Calculated properties

1. hydroxyl-terminated alpha-Al2O3(1-102) with 4.1 terminal and 4.1 bridging OH groups per square nanometer, O atom (in C5H7O2; bonded to C, and to Al of the surface; accepting an H bond from O; O-C 1.28 Å, O-surface Al 1.99 Å) of reacted acetylacetone (enol) (split into C5H7O2 (on Al) and H (on O)), coverage 0.82 per nm²: HSE06 ΔSCF on r2SCAN+rVV10 geometries (remark: other products may be lower) core-level O 1s binding energy (from the vacuum level of the adsorbate-free surface, calibrated to one measured line) 537.24 eV, core-level O 1s binding-energy shift (relative to the substrate's own line) 1.48 eV
2. cubic gallium(III) arsenide (F-43m), Ga-site Fe at a perfect 60° dislocation with Ga core, Burgers vector 1/2⟨110⟩, line along ⟨110⟩, glide plane (111), core structure: glide set, with a 5/7 ring and a single period, one defect per 16.0 Å of line: r²SCAN (remark: this method missed its lab check in Si; includes the potential of a charged line, which depends on the cell) binding energy to the dislocation (positive if they attract, charge -1) 0.45 eV
3. gas-phase ligand exchange between TaI5 and TiCl4 to form TaClI4 and TiCl3I: transition-state theory with Eckart tunneling on PW6B95-D3(BJ)//ωB97X-D3(BJ) (remark: not checked against measurements; overstated, as the saddle lies below the reactants) log10 of the rate constant in cm³ molecule⁻¹ s⁻¹ (100 °C, high-pressure limit) -12.1, log10 of the rate constant in cm³ molecule⁻¹ s⁻¹ (200 °C, high-pressure limit) -12.9, log10 of the rate constant in cm³ molecule⁻¹ s⁻¹ (300 °C, high-pressure limit) -13.3, log10 of the rate constant in cm³ molecule⁻¹ s⁻¹ (400 °C, high-pressure limit) -13.7
4. amorphous mixed oxide of indium, gallium and zinc in the atomic proportions 2:3:1, O atom (bonded to 1 In and 2 Ga; to 1 In and 3 Ga without the defect; 3.17 Å from the defect) at an O vacancy holding one H (charge -1; as H on metal; the missing O was bonded to 1 In, 1 Ga and 1 Zn; nearest metals In at 1.8 Å, Zn at 2.1 Å, Ga at 2.3 Å, In at 3.2 Å and In at 3.3 Å): r²SCAN (remark: not checked against measurements; a learned potential made the glass; it may ionize in a larger cell; metals trap two of the electrons, and in HSE06 such forms are almost never as stable as charge +1; includes a lasting rearrangement of the glass; without the cell's charged background, about 0.2 eV higher per unit of positive charge; with the core hole its sign may differ) initial-state O 1s binding-energy shift (relative to its element's mean in the defect-free film) 0.18 eV, initial-state O 1s binding-energy shift (relative to the same atom without the defect) -0.31 eV
5. Ru_Ni at the Σ11 (113)[1-10] symmetric tilt grain boundary in CaF2-type NiSi2, one solute atom per 0.72 nm²: RPBE (remark: not checked against measurements; the cut leaves faces that lie above the crystal's plain ones) Rice-Wang change in the work of separation per solute atom (negative if embrittling) (solute left where the cleavage finds it) 0.81 eV
6. the reaction CuH* + H* → Cu* + H2* on Al/Cu-terminated θ-CuAl2(101): RPBE//rev-vdW-DF2 (remark: the saddle is only one stage's, and another may be higher; DFT didn't follow the whole path) activation barrier from the separately adsorbed reactants 1.05 eV
7. lone CO2 molecule on free-standing 2D h-BN with an 16-atom vacancy of four rings in a pyrene arrangement, the pore rim of 10 atoms each carrying one H, the relaxed defect's two sides differ, and one is called the upper: HSE06-D3(BJ) on r2SCAN+rVV10 geometries (remark: r2SCAN+rVV10 missed its lab check on the few such cases measured) adsorption energy (in its physisorption well on the upper side, negative if bound) -0.215 eV
8. the reaction Al(CH3CH(CH2)CH3)2(Cp)* → Al(CH3CH(CH2)CH3)2* + (Cp)* on Al/Rh-terminated RhAl(110): harmonic transition-state theory on r2SCAN+rVV10//rev-vdW-DF2 (remark: the same calculation in rev-vdW-DF2 missed its lab check on barriers; an adsorbate's ring lies on the surface, and has nearly left its metal; no saddle was found on the path) log10 of the forward rate constant in s⁻¹ (200 °C) 12.9, log10 of the forward rate constant in s⁻¹ (300 °C) 13.0, log10 of the forward rate constant in s⁻¹ (400 °C) 13.0
9. zinc-blende gallium(III) phosphide (F-43m), Rh substitutional on Ga, in its lowest form at each charge: HSE (remark: not checked against measurements) lowest principal value of the elastic dipole (positive if it expands the crystal) (charge +1, Fermi level at the valence band top) -4.5 eV, middle principal value of the elastic dipole (positive if it expands the crystal) (charge +1, Fermi level at the valence band top) -4.0 eV, highest principal value of the elastic dipole (positive if it expands the crystal) (charge +1, Fermi level at the valence band top) 2.5 eV
10. short-circuited bottom SrRuO3(001) (SrO-terminated) / tetragonal P4mm BaTiO3(001) / top Ag(001) capacitor, 17 cation planes thick, ending in TiO2, cubic perovskite SrRuO3 and fcc Ag strained to fit the film, abrupt single-domain model, polarized away from the top interface, reached by spontaneous reversal from the opposite polarity: r2SCAN+rVV10 (remark: not checked against measurements; carriers spilled into the film in r2SCAN+rVV10, so barriers and fields reflect a pinned band edge, not the interface) out-of-plane zero-field polarization of the structure in the film's middle 35.6 μC/cm²
11. cassiterite (stannic oxide), S substitutional on O, net spin 1 μB at charge +1 and 0 μB at charge 0: r2SCAN + one-dimensional multiphonon theory with HSE06 coupling (remark: one charge is never the lowest (negative U); from an extrapolated curve; such values missed their lab check badly, and real capture can be far faster) direct multiphonon capture cross-section at 300 K (hole capture at charge 0) 6.3e-15 cm²
12. Mg5 cluster on Mo(110), lowest form found, unreacted with the surface: GGA-PBEsol (remark: the same calculation in r2SCAN+rVV10 missed its lab check) binding energy per atom against isolated adatoms (positive if bound) 0.11 eV, energy per atom relative to the bulk metal -0.61 eV, binding energy per atom against free atoms (positive if bound) 2.32 eV, energy to split into adsorbed clusters of 3 and 2 atoms 0.23 eV
13. single Y atom adsorbed on Au(111): GGA-PBEsol (remark: the same calculation in r2SCAN+rVV10 missed its lab check on metal adatoms) adsorption energy from the free atom (negative if bound) -5.219 eV
14. reaction Rh(cod)(Cp)* → Rh(cyclo[CH2CH2CHCHCH2CHCHCH])(Cp)* + H* on Rh(111) precovered with 7.6 CO per nm², 1.57 nm² cell, cod: 1,5-cyclooctadiene: harmonic transition-state theory on RPBE//rev-vdW-DF2 (remark: the barrier may be too high, as the path starts above the reactants' lowest state; any barrier to entering the layer is left out; may be too fast, as any rise to the separated fragments isn't counted) log10 of the reaction probability per collision from the gas (300 °C, if the layer doesn't block it) -11.7
15. V_O–H complex near the a-ZrO2/a-Al2O3 interface, 1.9 Å into the amorphous Al2O3 from interface 1: r²SCAN (remark: one site in one model; one charge is only metastable; the passivant doesn't stay bonded at the defect; includes a wider rearrangement of the stack; the same calculation in HSE06 missed its lab check) transition level above valence band of amorphous ZrO2 (+3/+2) 4.19 eV
16. isolated slab with 6 metal-atom layers built from bulk ferroelectric Pca21 Hf0.5Zr0.5O2 in the (111) orientation, polar axis c, Hf and Zr in alternate planes, with 1 × (OH⁻ added on the positive face and H⁺ added on the negative face), doped with 1 La for Hf and 1 interstitial H per 45 Å² cell, dopants in the middle layers: r2SCAN+rVV10 (remark: not checked against measurements) solution energy (taking up hexagonal La2O3 and H2O and giving off monoclinic HfO2) 0.408 eV per La